DFT results

At the r2SCAN molecular dynamics level, the recoil ejection of NH2 from the surface of amorphous Si2N2O with 1.7 NH2, 3.4 OH and 3.4 NH per nm² (5.7 eV center-of-mass recoil of NH2 along the outward normal, with its N atom 0.66 Å below the highest atom and 1 N-Si bond to the substrate, cell area 1.18 nm², T = 0 K, one trajectory) (remark: a learned potential made the glass) shows a largest slab-atom displacement at the moment the ejected NH2 comes clear of 0.43 Å.
According to rev-vdW-DF2, the MoO2 adsorbate on a tetragonal MoSi2(112) slab with Si termination and a pre-existing O adlayer of 12.1 atoms nm⁻² (A = 1.24 nm²) (remark: the surface itself rearranges; the layer rearranges into a higher form than its reference, and a lower one may exist; the layer has a lower arrangement that the search missed; may include a further rebuilding of the surface) has a net Bader charge of the adsorbate of -1.44 e, a work function change upon adsorption, ΔΦ of 0.05 eV and a largest harmonic frequency of the adsorbed species of 698 cm⁻¹.
According to LAK on r2SCAN geometries, a Zn atom (neighbours O at 1.92, 1.99 and 2.06 Å; nearest metal Zn at 2.99 Å; 1.9 Å from the defect) at an O vacancy (charge +1; the missing O was bonded to 4 Zn; nearest metals Zn at 1.8 Å, Zn at 1.9 Å, Zn at 2.0 Å, Zn at 2.5 Å and Zn at 3.2 Å) in amorphous In-Zn mixed oxide with a molar In-to-Zn ratio of 1:5 (remark: a learned potential made the glass; this form is never the stable one in HSE06) has a spin-up minus spin-down s-electron count in the atomic PAW sphere of 0.026 electrons, a spin-up minus spin-down p occupancy of the atom's PAW sphere of 0.035 electrons and a d-projected spin population within the atomic PAW sphere of 0.011 electrons.
At the transition-state theory on optB88-vdW//r2SCAN+rVV10 level, the reaction [C6H6N]* + WCl5 → Cl* + [C6H6N]WCl4 at a full inhibitor layer of aniline (bound by aniline + OH* → C6H6N* + H2O; 4.5 per nm²) on amorphous Al2O3 with 7.2 OH per nm² (1.11 nm² cell, gas at 10 Pa) (remark: not checked against measurements; one patch of a glass that a learned potential made; the slab has a lower form; the top may be a constrained point on the way into the layer; with estimated vibrations) shows a log10(r_net / s⁻¹) per site at 250 °C, competing reactions neglected of -21.4, a log10(r_net / s⁻¹) per site at 400 °C, competing reactions neglected of -16.9 and a log10(r_net / s⁻¹) per site at 550 °C, competing reactions neglected of -14.0.
According to a mean-field microkinetic model on rev-vdW-DF2 (worse than guessing on published processes), thermal ALD of Mo on Mo(110) from Mo((CH3)3CN)2Cl2, then SiH(CH3)3 (doses: 10 Pa for 2 s then 100 Pa for 10 s, with 5 s purges) (remark: this model missed its lab check; the model has no sink for the precursor's carbon, so any that stays limits growth; saturation is unsure, as dense layers rebuild the surface; no growth of Mo, with solid C favoured; that may be false, as this functional puts deposition too far uphill; not yet steady) has a net Mo atom uptake per ALD cycle at 100 °C of 0.00 atoms/nm² and a net Mo atom uptake per ALD cycle at 200 °C of 0.00 atoms/nm².
At the DFT-HSE06 level, V_{In} in CuAu-type As2GaIn (atomically ordered alloy, global-minimum geometry for each charge state q) (remark: it may have changed its form; not checked against measurements) shows a thermodynamic transition level ε(0/-1) relative to the valence band maximum under -2% biaxial strain in the (001) plane of 0.174 eV and a thermodynamic transition level ε(0/-1) relative to the valence band maximum under +2% biaxial strain in the (001) plane of 0.218 eV.
At the PBEsol + Boltzmann transport with a constant mean free path level, B2CoW2 [Immm] (structure optimized with r2SCAN, axes chosen so that c > b > a) (remark: the same calculation in r2SCAN missed its lab check; the mean Hall coefficient's sign depends on the scattering that is assumed) shows an ordinary Hall coefficient for B ∥ a and ω_cτ ≪ 1 at 295 K (R_H < 0 for electrons) of 0.617 ×10⁻¹⁰ m³/C, a normal Hall coefficient at 295 K (low field along b, negative for n-type conduction) of -0.525 ×10⁻¹⁰ m³/C, an ordinary weak-field Hall coefficient at 295 K with the field along the c axis (negative for electron-like carriers) of 1.93 ×10⁻¹⁰ m³/C and an orientationally averaged weak-field ordinary Hall coefficient at 295 K of 0.673 ×10⁻¹⁰ m³/C.
At the optB88-vdW//rev-vdW-DF2 level, the reaction H2O* → OH* + H* on Ru(10-15) precovered with 13.3 O per nm² (1.35 nm² cell) (remark: the same calculation in rev-vdW-DF2 missed its lab check on clean surfaces' barriers; the layer rearranges into a higher form than its reference, and a lower one may exist; the barrier may be too high, as the path starts above the reactants' lowest state; the search may have missed a lower arrangement of the layer) shows an intrinsic activation energy of the surface step, from the adsorbed reactant of 1.91 eV and a reverse barrier height, E_b,rev, from products at infinite separation on the surface of 0.82 eV.
According to DFT-r2SCAN, a free-standing 0.78 nm thick (001) film of WSi2 [I4/mmm] (6 atomic layers, both faces Si-terminated and cut 1.29 Å above the next W layer, 300 K, current along [010], by projection on atomic spheres) has a relative contribution of atomic layer 1 from the top (silicon) to the ballistic conductance of 8.3 %, a relative contribution of atomic layer 2 from the top (tungsten) to the ballistic conductance of 39.8 % and a relative contribution of atomic layer 3 from the top (silicon) to the ballistic conductance of 1.9 %.
According to ωB97M-V with measured sublimation enthalpies, the reaction Ir(acac)3(g) + 9 (CH3)2NNH2(g) → Ir(s) + 9 CH3NCH2(g) + 9 HCN(g) + 6 CO(g) + 39/2 H2(g) (acac: acetylacetonate) (remark: this method missed its lab check) has an enthalpy of reaction at 298 K of 18.46 eV.
According to DFT-HSE06, Nb3Si2 [P4/mbm] (after r2SCAN structural relaxation) has a G/A (ballistic) across (001) of 0.412 ×10¹⁵ S/m², a G/A (ballistic) across (100) of 0.617 ×10¹⁵ S/m², a G/A (ballistic) across (110) of 0.586 ×10¹⁵ S/m², a G/A (ballistic) across (101) of 0.476 ×10¹⁵ S/m² and a G/A (ballistic) across (111) of 0.502 ×10¹⁵ S/m².
According to r2SCAN+rVV10, a slab model of the tetragonal HfO2 (001) surface (P42/nmc, free-standing, 4 cation layers) (indices in the a, b, c = 3.6, 3.6, 5.2 Å setting, adsorbate-free) (remark: not checked against measurements; it may have no barrier to the lower form; only metastable) has an average surface M–O_2c bond length of 2.01 Å, a mean Bader charge of 2-coordinate oxygen at the surface of -1.26 e, an average surface M–O_4c bond length of 2.24 Å and a mean Bader charge of 4-coordinate oxygen at the surface of -1.33 e.
At the PBE0-D3(BJ) level, gaseous [Y(OtBu)3]2 shows a magnitude of the dipole moment of 0.35 D, an ε_HOMO of -7.00 eV, a calculated ΔE_HOMO-LUMO of 6.43 eV, a zero-point vibrational energy of 1971.5 kJ/mol, a standard entropy S° at 298 K of 1120 J/(mol K) and a harmonic wavenumber of the most intense infrared absorption of 1240 cm⁻¹.
According to HSE06 on r2SCAN geometries, an isolated Zn atom dissolved in a-SiOₓ of composition x = 1.75 (q = +2, midgap Fermi level, mean over the most stable site in each supercell) (remark: not checked against measurements; the glass is a bond-switching model) has an insertion energy relative to an isolated Zn atom of 2.78 eV.
According to DFT-r2SCAN, a Ga atom (bonded to 4 O; to 5 O without the defect; 2.46 Å from the defect) at an O vacancy holding two H (charge 0; as two H on metals; the missing O was bonded to 1 In, 1 Ga and 2 Zn; nearest metals Zn at 2.0 Å, Zn at 2.0 Å, Ga at 2.5 Å, In at 2.8 Å and Zn at 3.1 Å) in amorphous In-Ga-Zn oxide (In:Ga:Zn = 2:1:2) (remark: such values missed their lab check; a learned potential made the glass; includes a lasting rearrangement of the glass) has a ⁷¹Ga quadrupole coupling constant (C_Q) of 43.2 MHz and an electric field gradient asymmetry parameter of 0.35.
At the B2GP-PLYP-D3(BJ)//ωB97X-D3(BJ) level, the gas-phase dissociative ionization e⁻ + CF3OCH3 → CH3OCF2 + F⁺ + 2 e⁻ (parent molecule: methyl trifluoromethyl ether) (remark: this method's mean absolute error is over its lab check's limit) shows a thermochemical reaction threshold ΔE(0 K) of 22.71 eV.